Relaxed structures from a DFT study of the reaction OH* + H2O2 → OOH* + H2O (surface group's replacement) on hydroxylated rutile SnO2(110), with 4.7 terminal OH and 4.7 bridging OH per nm²

They can include metastable forms and reference structures, such as a clean host or a free molecule. Learned potentials proposed many of the starting structures, and made any amorphous part.

A slab (H24O109Sn48), relaxed in r2SCAN+rVV10 with the first 90 atoms held:
181
Lattice="11.7086 0 0 4.0184 10.9974 0 0 0 30" pbc="T T F"
H 0.828 0.143 6.003
H 3.453 1.976 6.006
H 6.062 3.806 6
H 8.692 5.643 6.003
H 11.317 7.475 6.007
H 13.927 9.304 6.001
O 2.922 1.295 6.444
O 5.537 3.125 6.444
O 8.164 4.962 6.444
O 10.786 6.794 6.445
O 13.402 8.622 6.445
O 4.319 10.459 6.444
H 6.565 1.755 6.693
H 9.187 3.588 6.692
H 11.807 5.422 6.694
H 2.718 7.256 6.695
H 5.341 9.089 6.694
H 7.963 10.921 6.693
O 7.095 1.01 7.107
O 9.716 2.843 7.107
O 12.337 4.676 7.109
O 3.249 6.51 7.108
O 5.871 8.343 7.108
O 8.492 10.176 7.108
O 9.669 0.12 8.24
O 12.29 1.953 8.241
O 3.202 3.786 8.242
O 5.824 5.619 8.24
O 8.445 7.452 8.241
O 11.066 9.284 8.242
Sn 2.659 1.777 8.392
Sn 5.279 3.61 8.392
Sn 7.901 5.443 8.391
Sn 10.522 7.275 8.392
Sn 13.143 9.109 8.392
Sn 4.056 10.942 8.392
Sn 8.5 1.793 8.464
Sn 11.122 3.626 8.466
Sn 2.034 5.459 8.466
Sn 4.655 7.292 8.465
Sn 7.277 9.125 8.466
Sn 9.898 10.958 8.466
O 4.719 1.633 8.638
O 7.339 3.466 8.635
O 9.961 5.299 8.638
O 12.582 7.132 8.639
O 3.494 8.965 8.635
O 6.116 10.798 8.637
O 7.262 0.776 9.745
O 9.883 2.609 9.745
O 12.504 4.442 9.746
O 3.417 6.274 9.745
O 6.038 8.107 9.745
O 8.659 9.94 9.746
O 11.658 0.071 10.449
O 2.571 1.904 10.45
O 5.192 3.738 10.449
O 7.813 5.571 10.449
O 10.434 7.403 10.45
O 13.055 9.236 10.45
Sn 1.314 0.911 11.747
O 5.114 1.058 11.712
Sn 3.936 2.744 11.747
O 7.735 2.891 11.712
Sn 6.556 4.577 11.747
O 10.356 4.724 11.713
Sn 9.178 6.41 11.747
O 12.977 6.557 11.713
Sn 11.799 8.243 11.747
O 3.89 8.39 11.713
Sn 14.42 10.076 11.748
O 6.511 10.223 11.714
Sn 7.173 0.905 11.802
Sn 9.794 2.737 11.802
Sn 12.415 4.57 11.802
Sn 3.328 6.403 11.802
Sn 5.949 8.236 11.802
Sn 8.57 10.069 11.803
O 9.226 0.759 11.857
O 11.847 2.592 11.857
O 2.76 4.425 11.857
O 5.381 6.258 11.858
O 8.002 8.091 11.858
O 10.623 9.924 11.857
O 2.657 1.782 13.054
O 5.278 3.615 13.054
O 7.899 5.448 13.054
O 10.52 7.281 13.055
O 13.141 9.114 13.055
O 4.054 10.947 13.054
O 7.123 0.976 13.847
O 9.743 2.81 13.846
O 12.368 4.643 13.848
O 3.277 6.473 13.85
O 5.897 8.306 13.848
O 8.522 10.141 13.847
O 9.644 0.165 15.044
O 12.261 1.995 15.044
O 3.175 3.832 15.048
O 5.797 5.664 15.045
O 8.416 7.496 15.042
O 11.039 9.33 15.048
Sn 11.695 0.018 15.104
Sn 2.606 1.854 15.099
Sn 5.229 3.685 15.099
Sn 11.087 3.678 15.149
Sn 7.85 5.518 15.1
Sn 10.47 7.352 15.1
Sn 7.242 9.178 15.148
Sn 13.093 9.184 15.101
Sn 5.845 0.014 15.157
O 4.665 1.698 15.185
Sn 8.467 1.846 15.153
O 7.289 3.532 15.19
O 9.908 5.365 15.19
Sn 13.709 5.515 15.163
O 12.528 7.198 15.188
Sn 4.619 7.342 15.154
O 3.444 9.03 15.192
O 6.063 10.862 15.191
O 7.215 0.85 16.449
O 12.451 4.509 16.446
O 5.984 8.186 16.449
O 9.834 2.683 16.45
O 3.363 6.365 16.464
O 8.604 10.011 16.452
O 11.611 0.134 17.166
O 2.517 1.973 17.154
O 5.142 3.811 17.151
O 7.76 5.651 17.159
O 10.373 7.482 17.156
O 13.017 9.306 17.157
O 5.066 1.126 18.233
O 12.915 6.613 18.23
O 7.688 2.956 18.261
O 10.304 4.785 18.266
O 3.854 8.459 18.328
O 6.466 10.283 18.288
Sn 1.283 0.96 18.441
Sn 3.902 2.793 18.429
Sn 6.522 4.623 18.433
Sn 9.145 6.458 18.438
Sn 11.769 8.289 18.431
Sn 7.122 0.979 18.505
Sn 9.746 2.808 18.508
Sn 12.365 4.641 18.499
Sn 3.273 6.475 18.534
Sn 5.91 8.296 18.495
Sn 8.528 10.149 18.509
Sn 14.383 10.125 18.452
O 2.731 4.461 18.644
O 10.604 9.965 18.642
O 9.197 0.802 18.663
O 11.822 2.634 18.659
O 5.352 6.292 18.653
O 7.976 8.135 18.681
O 2.693 1.742 19.792
O 5.309 3.571 19.789
O 7.925 5.412 19.801
O 10.548 7.243 19.795
O 13.17 9.061 19.795
O 4.065 10.941 19.809
H 3.237 1.003 20.204
H 5.841 2.82 20.197
H 8.457 4.662 20.207
H 11.078 6.498 20.207
H 13.692 8.296 20.206
H 4.564 10.213 20.269
O 12.114 5.128 20.449
O 8.334 10.686 20.445
O 6.842 1.453 20.45
O 9.481 3.295 20.456
O 2.881 6.893 20.461
O 5.447 8.688 20.467
H 13.976 6.225 20.805
H 6.269 0.785 20.858
H 8.962 2.61 20.901
H 11.605 4.441 20.903
H 7.886 9.983 20.946
O 6.585 8.69 21.366
H 6.536 7.795 21.728

A slab (H24O109Sn48), relaxed in r2SCAN+rVV10 with the first 90 atoms held:
181
Lattice="11.7086 0 0 4.0184 10.9974 0 0 0 30" pbc="T T F"
H 0.828 0.143 6.003
H 3.453 1.976 6.006
H 6.062 3.806 6
H 8.692 5.643 6.003
H 11.317 7.475 6.007
H 13.927 9.304 6.001
O 2.922 1.295 6.444
O 5.537 3.125 6.444
O 8.164 4.962 6.444
O 10.786 6.794 6.445
O 13.402 8.622 6.445
O 4.319 10.459 6.444
H 6.565 1.755 6.693
H 9.187 3.588 6.692
H 11.807 5.422 6.694
H 2.718 7.256 6.695
H 5.341 9.089 6.694
H 7.963 10.921 6.693
O 7.095 1.01 7.107
O 9.716 2.843 7.107
O 12.337 4.676 7.109
O 3.249 6.51 7.108
O 5.871 8.343 7.108
O 8.492 10.176 7.108
O 9.669 0.12 8.24
O 12.29 1.953 8.241
O 3.202 3.786 8.242
O 5.824 5.618 8.24
O 8.445 7.452 8.241
O 11.066 9.284 8.242
Sn 2.659 1.777 8.392
Sn 5.279 3.61 8.392
Sn 7.901 5.443 8.391
Sn 10.522 7.275 8.392
Sn 13.143 9.109 8.392
Sn 4.056 10.942 8.392
Sn 8.5 1.793 8.464
Sn 11.122 3.626 8.466
Sn 2.034 5.459 8.466
Sn 4.655 7.292 8.465
Sn 7.277 9.125 8.466
Sn 9.898 10.958 8.466
O 4.719 1.633 8.638
O 7.339 3.466 8.635
O 9.961 5.299 8.638
O 12.582 7.132 8.638
O 3.494 8.965 8.635
O 6.116 10.798 8.637
O 7.262 0.776 9.745
O 9.883 2.609 9.745
O 12.504 4.442 9.746
O 3.417 6.274 9.746
O 6.038 8.107 9.745
O 8.659 9.94 9.746
O 11.658 0.071 10.449
O 2.571 1.904 10.45
O 5.192 3.738 10.449
O 7.813 5.57 10.449
O 10.434 7.403 10.45
O 13.056 9.236 10.45
Sn 1.314 0.911 11.747
O 5.114 1.058 11.712
Sn 3.936 2.744 11.747
O 7.735 2.891 11.712
Sn 6.556 4.577 11.747
O 10.356 4.724 11.713
Sn 9.178 6.41 11.747
O 12.977 6.557 11.713
Sn 11.799 8.243 11.747
O 3.89 8.39 11.713
Sn 14.42 10.076 11.748
O 6.511 10.223 11.714
Sn 7.173 0.904 11.802
Sn 9.794 2.737 11.802
Sn 12.415 4.57 11.802
Sn 3.328 6.403 11.802
Sn 5.949 8.236 11.802
Sn 8.57 10.069 11.802
O 9.226 0.759 11.857
O 11.847 2.592 11.857
O 2.76 4.425 11.858
O 5.381 6.258 11.858
O 8.002 8.091 11.858
O 10.623 9.924 11.857
O 2.657 1.782 13.054
O 5.278 3.615 13.054
O 7.899 5.448 13.054
O 10.52 7.28 13.054
O 13.141 9.114 13.054
O 4.054 10.947 13.054
O 7.124 0.973 13.846
O 9.746 2.806 13.847
O 12.367 4.64 13.848
O 3.28 6.473 13.848
O 5.901 8.306 13.848
O 8.522 10.136 13.847
O 9.643 0.162 15.049
O 12.264 1.997 15.047
O 3.176 3.832 15.05
O 5.796 5.661 15.048
O 8.418 7.496 15.048
Sn 11.697 0.018 15.101
Sn 2.607 1.852 15.102
Sn 5.23 3.681 15.099
Sn 7.85 5.516 15.1
Sn 10.472 7.349 15.098
Sn 13.095 9.181 15.099
O 11.041 9.328 15.051
Sn 5.844 0.011 15.154
O 4.665 1.696 15.183
Sn 8.467 1.844 15.154
O 7.289 3.53 15.185
Sn 11.089 3.679 15.156
O 9.91 5.363 15.185
Sn 13.709 5.513 15.155
O 12.531 7.197 15.183
Sn 4.623 7.342 15.152
O 3.445 9.029 15.193
Sn 7.242 9.177 15.156
O 6.065 10.863 15.186
O 7.208 0.851 16.448
O 9.833 2.682 16.45
O 12.454 4.524 16.454
O 3.354 6.374 16.457
O 5.978 8.187 16.454
O 8.602 10.019 16.452
O 11.616 0.132 17.158
O 2.52 1.971 17.159
O 5.143 3.795 17.152
O 7.767 5.636 17.153
O 10.398 7.461 17.153
O 13.025 9.287 17.158
O 5.061 1.115 18.262
O 7.687 2.949 18.262
O 10.311 4.778 18.264
O 12.94 6.62 18.29
O 6.451 10.277 18.282
Sn 1.282 0.953 18.446
Sn 3.903 2.787 18.436
Sn 6.526 4.615 18.431
Sn 9.153 6.448 18.433
Sn 11.764 8.289 18.434
O 3.866 8.461 18.377
Sn 14.383 10.132 18.435
Sn 7.118 0.975 18.505
Sn 9.748 2.802 18.508
Sn 12.369 4.638 18.513
Sn 3.286 6.467 18.515
Sn 5.923 8.284 18.511
Sn 8.52 10.138 18.513
O 9.188 0.798 18.638
O 11.827 2.633 18.647
O 5.346 6.275 18.613
O 8.001 8.126 18.63
O 10.6 9.962 18.647
O 2.738 4.464 18.665
O 2.691 1.735 19.799
O 5.308 3.569 19.792
O 7.931 5.402 19.785
O 10.556 7.235 19.792
O 13.156 9.088 19.799
O 4.016 10.982 19.79
H 3.223 0.988 20.21
H 5.837 2.825 20.209
H 8.457 4.661 20.207
H 11.086 6.493 20.21
H 13.668 8.345 20.219
H 4.375 10.263 20.394
O 6.863 1.451 20.455
O 9.494 3.281 20.455
O 12.109 5.113 20.462
O 3.032 6.941 20.483
O 6.057 8.464 20.547
O 8.264 10.61 20.459
H 6.335 0.77 20.897
H 8.969 2.6 20.901
H 11.574 4.434 20.898
H 7.724 9.921 20.878
H 2.545 6.25 20.954
H 4.245 8.114 21.107
O 4.823 8.911 21.173

A slab (H24O109Sn48), relaxed in r2SCAN+rVV10 with the first 90 atoms held:
181
Lattice="11.7086 0 0 4.0184 10.9974 0 0 0 30" pbc="T T F"
H 0.828 0.143 6.003
H 3.453 1.976 6.006
H 6.062 3.806 6
H 8.692 5.643 6.003
H 11.317 7.475 6.007
H 13.927 9.304 6.001
O 2.922 1.295 6.444
O 5.537 3.125 6.444
O 8.164 4.962 6.444
O 10.786 6.794 6.445
O 13.402 8.622 6.445
O 4.319 10.459 6.444
H 6.565 1.755 6.693
H 9.187 3.588 6.692
H 11.807 5.422 6.694
H 2.718 7.256 6.695
H 5.341 9.089 6.694
H 7.963 10.921 6.693
O 7.095 1.01 7.107
O 9.716 2.843 7.107
O 12.337 4.676 7.109
O 3.249 6.51 7.108
O 5.871 8.343 7.108
O 8.492 10.176 7.108
O 9.669 0.12 8.24
O 12.29 1.953 8.241
O 3.202 3.786 8.242
O 5.824 5.619 8.24
O 8.445 7.452 8.241
O 11.066 9.284 8.242
Sn 2.659 1.777 8.392
Sn 5.279 3.61 8.392
Sn 7.901 5.443 8.391
Sn 10.522 7.275 8.392
Sn 13.143 9.109 8.392
Sn 4.056 10.942 8.392
Sn 8.5 1.793 8.464
Sn 11.122 3.626 8.466
Sn 2.034 5.459 8.466
Sn 4.655 7.292 8.465
Sn 7.277 9.125 8.466
Sn 9.898 10.958 8.466
O 4.719 1.633 8.638
O 7.339 3.466 8.635
O 9.961 5.299 8.638
O 12.582 7.132 8.639
O 3.494 8.965 8.635
O 6.116 10.798 8.637
O 7.262 0.776 9.745
O 9.883 2.609 9.745
O 12.504 4.442 9.746
O 3.417 6.274 9.745
O 6.038 8.107 9.745
O 8.659 9.94 9.746
O 11.658 0.071 10.449
O 2.571 1.904 10.45
O 5.192 3.738 10.449
O 7.813 5.571 10.449
O 10.434 7.403 10.45
O 13.055 9.236 10.45
Sn 1.314 0.911 11.747
O 5.114 1.058 11.712
Sn 3.936 2.744 11.747
O 7.735 2.891 11.712
Sn 6.556 4.577 11.747
O 10.356 4.724 11.713
Sn 9.178 6.41 11.747
O 12.977 6.557 11.713
Sn 11.799 8.243 11.747
O 3.89 8.39 11.713
Sn 14.42 10.076 11.748
O 6.511 10.223 11.714
Sn 7.173 0.905 11.802
Sn 9.794 2.737 11.802
Sn 12.415 4.57 11.802
Sn 3.328 6.403 11.802
Sn 5.949 8.236 11.802
Sn 8.57 10.069 11.803
O 9.226 0.759 11.857
O 11.847 2.592 11.857
O 2.76 4.425 11.857
O 5.381 6.258 11.858
O 8.002 8.091 11.858
O 10.623 9.924 11.857
O 2.657 1.782 13.054
O 5.278 3.615 13.054
O 7.899 5.448 13.054
O 10.52 7.281 13.055
O 13.141 9.114 13.055
O 4.054 10.947 13.054
O 7.123 0.976 13.848
O 9.743 2.809 13.846
O 12.368 4.642 13.848
O 3.277 6.472 13.85
O 5.898 8.307 13.847
O 8.521 10.141 13.847
O 9.643 0.165 15.044
O 12.261 1.994 15.046
O 3.176 3.833 15.048
O 5.797 5.663 15.044
O 8.416 7.496 15.045
O 11.04 9.331 15.046
Sn 11.694 0.018 15.104
Sn 2.606 1.854 15.099
Sn 5.229 3.685 15.1
Sn 11.086 3.678 15.149
Sn 7.849 5.517 15.099
Sn 10.471 7.352 15.098
Sn 13.093 9.184 15.101
Sn 5.845 0.014 15.156
O 4.666 1.699 15.188
Sn 8.466 1.845 15.154
O 7.288 3.531 15.188
O 9.908 5.364 15.19
Sn 13.709 5.515 15.164
O 12.53 7.198 15.183
Sn 4.619 7.342 15.153
O 3.444 9.03 15.193
Sn 7.242 9.178 15.151
O 6.063 10.863 15.191
O 12.453 4.506 16.445
O 5.982 8.185 16.448
O 7.212 0.851 16.452
O 9.832 2.682 16.451
O 3.365 6.364 16.464
O 8.603 10.019 16.451
O 10.385 7.48 17.149
O 11.606 0.134 17.169
O 2.52 1.976 17.153
O 5.143 3.815 17.156
O 7.758 5.641 17.157
O 13.017 9.306 17.157
O 12.912 6.612 18.221
O 5.065 1.124 18.255
O 7.685 2.955 18.268
O 10.305 4.782 18.259
O 3.856 8.456 18.34
O 6.455 10.284 18.274
Sn 1.283 0.962 18.435
Sn 3.903 2.795 18.433
Sn 6.522 4.627 18.441
Sn 9.152 6.455 18.423
Sn 11.768 8.29 18.433
Sn 7.122 0.977 18.51
Sn 9.744 2.807 18.509
Sn 12.365 4.641 18.498
Sn 3.268 6.476 18.534
Sn 5.91 8.294 18.496
Sn 8.522 10.143 18.508
Sn 14.382 10.121 18.455
O 2.731 4.463 18.65
O 7.992 8.126 18.639
O 9.199 0.801 18.665
O 11.821 2.633 18.659
O 5.351 6.301 18.664
O 10.598 9.966 18.654
O 2.69 1.744 19.791
O 5.308 3.576 19.794
O 7.93 5.421 19.801
O 10.549 7.238 19.789
O 13.165 9.064 19.794
O 4.071 10.936 19.812
H 3.232 1 20.197
H 5.837 2.829 20.208
H 8.461 4.671 20.208
H 11.08 6.494 20.202
H 13.685 8.289 20.202
H 4.577 10.232 20.286
O 12.109 5.128 20.447
O 2.856 6.925 20.45
O 6.861 1.462 20.457
O 9.483 3.3 20.455
O 5.889 8.887 20.469
O 8.261 10.63 20.452
H 13.979 6.249 20.823
H 7.639 9.99 20.835
H 6.34 0.78 20.905
H 8.959 2.62 20.901
H 11.597 4.443 20.9
O 5.636 7.779 21.377
H 6.533 7.439 21.511
